Simulation summary

formula; method; remark; segregation energy, E_seg, with respect to the most stable bulk site in Ru (negative for attraction) [eV]
diffusion of Ti along the (10-13)[1-210] symmetric tilt GB in hcp Ru; DFT (r2SCAN); this method missed its lab check; -0.43